Computed values

## non-crystalline In-Zn oxide of metal composition In:Zn = 1:3, O atom (bonded to 4 Zn; 2.91 Å from the defect) at interstitial H (charge +1; as a hydroxyl; nearest metals Zn at 2.5 Å, Zn at 2.5 Å, Zn at 2.5 Å, Zn at 2.6 Å and Zn at 2.7 Å)
HSE06 on r2SCAN geometries results
remark: such values missed their lab check; a learned potential made the glass
¹⁷O quadrupole coupling constant (C_Q): -3.33 MHz

## amorphous SiO2 surface bearing 4.1 OH groups per nm², MoO2Br2 adsorbed, cell footprint 1.45 nm²
HSE06-D3(BJ)//r2SCAN+rVV10 results
remark: not checked against measurements; one patch of a glass that a learned potential made; the slab has a lower form
molecular adsorption energy (negative if bound): -1.15 eV

## Si0.5Ge0.5(100) 2×1 with a single H bonded to each dimer atom, etch step (*Si)2GeH2 + H(g) → (*Si)GeH3 + *Si• (H• breaking the Ge-Si back bond, from the Ge side; once the site has reacted with 1 H2), site with one Ge atom initially bonded to two H (1.53, 1.54 Å) and two Si (2.39, 2.40 Å), 1.22 nm² surface cell
r2SCAN+rVV10 results
remark: one random arrangement of the alloy
r(Ge–H) for the newly formed bond, product: 1.54 Å

## the reaction SiClF* → SiCl* + F* on Ni/Si-terminated NiSi(111)
rev-vdW-DF2 results
remark: not checked against measurements
energy change of the surface reaction, each species adsorbed on its own: -0.76 eV

## gas-phase ion-pair formation e⁻ + AlMe3(CO) → AlMe2(CO)⁺ + CH3⁻ + e⁻
B2GP-PLYP-D3(BJ)//ωB97X-D3(BJ) results
remark: not checked against measurements
0 K thermochemical limit for the reaction: 9.19 eV

## SiC (silicon carbide) [F-43m], H interstitial at the Si-core Lomer dislocation, Burgers vector 1/2⟨110⟩, line along ⟨110⟩, glide plane (001), core structure: 5/7 ring, one defect per 12.3 Å of line
DFT-r2SCAN results
remark: this method missed its lab check in Si; the crystal between the cell's cores is strongly sheared
dislocation binding energy of the defect with charge +1, positive if attractive: 2.23 eV

## GaAs (gallium(III) arsenide), Sb substitutional on Ga (Sb_Ga), net charge +1, 1 unpaired e⁻, 1E20 defects/cc, free-carrier scattering omitted
PBEsol (partly with r2SCAN force constants) + T-matrix and Boltzmann transport results
remark: the same calculation in r2SCAN missed its lab check on dopants that give free carriers; the defect's scattering is probably a little low; leaves out scattering by the defect's spin or reorientation; from a small supercell, whose images affect the defect strongly
phonon thermal conductivity at room temperature with mean free paths limited to 20 nm by boundary scattering: 4.81 W/mK
phonon thermal conductivity at room temperature with mean free paths limited to 100 nm by boundary scattering: 8.61 W/mK
phonon thermal conductivity at room temperature with mean free paths limited to 1000 nm by boundary scattering: 13.2 W/mK

## charge-compensated Ga-doped tetragonal HfO2 (P42/nmc) with Ga on 18.8% of cation sites and vacancies on 4.69% of O sites, σ = 0, single SQS configuration, Hf26Ga6O61
DFT-PBEsol results
remark: the same calculation in r2SCAN+rVV10 missed its lab check; the tetragonal cell is distorted, and is tetragonal only on average
direction-averaged clamped-strain static permittivity: 24.3
minimum principal value of the static relative permittivity tensor at fixed strain: 19.4
intermediate principal low-frequency dielectric constant at constant strain, ionic plus electronic: 24.9
largest principal static dielectric constant at fixed strain: 28.5

## gas-phase dissociative ionization e⁻ + tBuSH → CH3C(CH2)(CH3)SH⁺ (rearranged) + H + 2 e⁻, parent molecule: tert-butanethiol
r2SCAN-D4//ωB97X-D3(BJ) results
remark: not checked against measurements
0 K thermochemical limit for the reaction: 10.29 eV

## gas-phase reaction GaMe2(OAc) → GaMe2 + OAc
ωB97M-V//PBE0-D3(BJ) results
remark: not checked against measurements
reaction enthalpy for bond cleavage at 298 K: 493.7 kJ mol⁻¹
Gibbs energy change on reaction at 298 K and 1 bar: 437 kJ mol⁻¹
Gibbs energy change on reaction at 500 K and 1 bar: 398 kJ mol⁻¹
Gibbs energy change on reaction at 700 K and 1 bar: 360 kJ mol⁻¹

## gaseous GaBr, name: gallium monobromide
ωB97X-D3(BJ) results
Ga–Br interatomic distance: 2.354 Å

## unimolecular gas-phase decomposition of CF3CH2CF3 to CF3CH2 + CF3, parent molecule: 1,1,1,3,3,3-hexafluoropropane
CCSD(T)//ωB97X-D3(BJ) results
remark: not checked against measurements
bond dissociation energy at 0 K: 4.22 eV